DFT results

ScMoSnN (No. 164) by DFT (PBEsol) → lowest zone-centre optic mode frequency (negative when imaginary) 70.03 cm-1
SrSiP2 (No. 122) by r2SCAN meta-GGA → ε(0) 15
MgRh2Ga (No. 225) by r2SCAN meta-GGA → elastic modulus C44 99.80 GPa, Poisson's ratio ν_H in the Hill approximation 0.274, longitudinal sound speed in the polycrystalline material 5.788 km s⁻¹, S-wave velocity of the polycrystalline material 3.228 km s⁻¹, Debye characteristic temperature from elastic data 445.3 K
Nb2Te (No. 129) by r2SCAN+D3(BJ) → DOS near E_F (about ±0.4 eV) 0.604 states/eV per atom, highest Γ-point phonon frequency of the simulation cell 244.7 cm-1